{"compound": "hydroxyl-covered alpha-Al2O3(0001) with 15.3 OH groups per square nanometer in bridging positions", "system": "etch step *Al + *OH + HF(g) + H2O(g) → *Al-F + H2O(g) + H2O(g) (HF turning OH into H2O, with H2O as the proton's relay), surface unit cell of 1.37 nm²", "method": "r2SCAN+rVV10", "remark": "a surface atom is also pulled from its site", "new aluminum–fluorine bond length in the product [Å]": 1.68}